DFT results

| Formula | Symmetry | System | Method | Remark | Result |
|---|---|---|---|---|---|
| hexagonal WC | P6̄m2, hexagonal | free-standing [0001] nanowire (d = 0.43 nm), 4 atoms/cell, cell formula W₂C₂ | PBEsol on rescaled r2SCAN geometries | partly reconstructed from the ideal cut; a lower magnetic state may have been missed; another spin state competes | maximum atomic magnetic moment 1.01 Bohr magnetons; lowest site magnetic moment (largest moment taken as positive) -0.74 Bohr magnetons; sum of local magnetic moments per 4-atom cell 0.56 Bohr magnetons |
| hexagonal Ti | P6₃/mmc, hexagonal | isolated 2.32 nm thick (0001) slab, 10-atomic-layer-thick film | PBEsol on rescaled r2SCAN geometries | functionals differ widely on its moments | maximum atomic magnetic moment 0.12 Bohr magnetons; lowest site magnetic moment (largest moment taken as positive) -0.02 Bohr magnetons; sum of local magnetic moments per 10-atom cell 0.20 Bohr magnetons |
| ScAl | Pm-3m | free-standing 0.58 nm diameter [111] nanowire, 8 atoms per repeat, as Al4Sc4 | PBEsol on rescaled r2SCAN geometries | partly reconstructed from the ideal cut | maximum atomic magnetic moment 0.50 Bohr magnetons; lowest site magnetic moment (largest moment taken as positive) 0.00 Bohr magnetons; sum of local magnetic moments per 8-atom cell 1.60 Bohr magnetons |
| cubic Ir | Fm3̄m, cubic | (111) cleavage with Cr replacing Ir atoms at the fracture plane, 3.91 Cr atoms/nm² (1 per 4 primitive surface cells), charge-neutral supercell, cleaved between atomic layers 2.22 Å apart | DFT (r2SCAN) | r2SCAN probably overstates the clean faces' magnetism | largest magnetic moment on any atom after complete rigid separation 2.87 Bohr magnetons |
| cubic Ni | Fm3̄m, cubic | isolated 1.21 nm thick (100) slab, 7-atomic-layer-thick film | DFT (PBEsol) | - | maximum atomic magnetic moment 0.72 Bohr magnetons; lowest site magnetic moment (largest moment taken as positive) 0.61 Bohr magnetons; sum of local magnetic moments per 7-atom cell 4.63 Bohr magnetons |
| hexagonal Os | P6₃/mmc, hexagonal | isolated 3.01 nm thick (112̄0) slab, 22-atomic-layer-thick film | RPBE on rescaled r2SCAN geometries | functionals differ widely on its moments | maximum atomic magnetic moment 0.21 Bohr magnetons; lowest site magnetic moment (largest moment taken as positive) 0.00 Bohr magnetons; sum of local magnetic moments per 44-atom cell 0.96 Bohr magnetons |
| tetragonal NbAs | I4₁md, tetragonal | isolated 1.13 nm thick (112) slab, 10-atomic-layer slab, asymmetric termination, ordered N adsorption on the Nb-terminated top side at a coverage of 3.2 × 10¹⁴ atoms/cm² | DFT (r2SCAN) | magnetic here, unlike the bulk, perhaps spuriously; functionals differ widely on its moments | maximum atomic magnetic moment 0.67 Bohr magnetons; lowest site magnetic moment (largest moment taken as positive) -0.15 Bohr magnetons; sum of local magnetic moments per 21-atom cell 0.92 Bohr magnetons |
| cubic Rh | Fm3̄m, cubic | (111) cleavage with Os replacing Rh atoms at the fracture plane, 4.0 Os atoms/nm² (1 per 4 primitive surface cells), charge-neutral supercell, cleaved between atomic layers 2.19 Å apart | DFT (r2SCAN) | r2SCAN probably overstates the clean faces' magnetism | maximum local magnetic moment at a rigid opening of 2.2 Å 0.43 Bohr magnetons; largest magnetic moment on any atom after complete rigid separation 0.41 Bohr magnetons |
| orthorhombic Ni₂Si | Pnma, orthorhombic | free-standing [001] nanowire (d = 0.76 nm), 30 atoms/cell, cell formula Ni₂₀Si₁₀ | DFT (r2SCAN) | magnetic here, unlike the bulk, perhaps spuriously | maximum atomic magnetic moment 0.34 Bohr magnetons; lowest site magnetic moment (largest moment taken as positive) -0.02 Bohr magnetons; sum of local magnetic moments per 30-atom cell 2.26 Bohr magnetons |
| cubic RuTi | Pm3̄m, cubic | decohesion between adjacent (100) planes, cleaved between atomic layers 1.53 Å apart, one surface Ti-terminated and the other Ru-terminated | DFT (r2SCAN) | r2SCAN probably overstates the clean faces' magnetism | maximum local magnetic moment at a rigid opening of 1.9 Å 0.47 Bohr magnetons; maximum local magnetic moment at a rigid opening of 2.6 Å 0.61 Bohr magnetons; maximum local magnetic moment at a rigid opening of 3.6 Å 0.72 Bohr magnetons; largest magnetic moment on any atom after complete rigid separation 0.76 Bohr magnetons |
| NbP | I41md | free-standing 0.66 nm thick (112) film, 6 atomic layers, unlike faces with the top one Nb-terminated, with 3.4 F atoms/nm² adsorbed in an ordered layer on the top face | DFT (r2SCAN) | magnetic here, unlike the bulk, perhaps spuriously; functionals differ widely on its moments; another spin state competes | maximum atomic magnetic moment 0.40 Bohr magnetons; lowest site magnetic moment (largest moment taken as positive) -0.02 Bohr magnetons; sum of local magnetic moments per 13-atom cell 0.70 Bohr magnetons |
| hexagonal MoP | P6̄m2, hexagonal | isolated 0.65 nm thick (112̄0) slab, 4 atomic layers thick, top surface covered by an ordered oxygen overlayer at 5.6 atoms nm⁻² | PBEsol on rescaled r2SCAN geometries | a lower magnetic state may have been missed; functionals differ widely on its moments | maximum atomic magnetic moment 0.00 Bohr magnetons |
| tetragonal Ta₂Si | I4/mcm, tetragonal | free-standing [100] nanowire (d = 0.63 nm), 12 atoms/cell, cell formula Ta₈Si₄ | PBEsol on rescaled r2SCAN geometries | - | maximum atomic magnetic moment 0.11 Bohr magnetons; lowest site magnetic moment (largest moment taken as positive) 0.00 Bohr magnetons; sum of local magnetic moments per 12-atom cell 0.38 Bohr magnetons |
| hexagonal TaN | P6̄m2, hexagonal | (101̄0) cleavage with Cr replacing Ta atoms at the fracture plane, WC prototype, Cr coverage 2.95 nm⁻², i.e. 1 Cr per 4 primitive in-plane cells, charge-neutral supercell, cut through an interplanar gap of 1.70 Å, one face N-terminated and the other Ta-terminated | DFT (r2SCAN) | r2SCAN probably overstates the clean faces' magnetism | maximum local magnetic moment at a rigid opening of 2.2 Å 2.62 Bohr magnetons; largest magnetic moment on any atom after complete rigid separation 2.50 Bohr magnetons |
| Ru | P63/mmc | cleavage through a sheet of In on Ru sites in the (0001) plane, 3.95 In per nm² or 1 per 4 primitive cells of the plane, neutral cell, cut between atomic planes 2.13 Å apart | DFT (r2SCAN) | r2SCAN probably overstates the clean faces' magnetism | largest magnetic moment on any atom after complete rigid separation 0.64 Bohr magnetons |
| cubic Mo | Im3̄m, cubic | (100) cleavage with Y replacing Mo atoms at the fracture plane, 2.52 Y atoms/nm² (1 per 4 primitive surface cells), charge-neutral supercell, cleaved between atomic layers 1.58 Å apart | DFT (r2SCAN) | r2SCAN probably overstates the clean faces' magnetism | maximum local magnetic moment at a rigid opening of 2.2 Å 0.89 Bohr magnetons; largest magnetic moment on any atom after complete rigid separation 1.11 Bohr magnetons |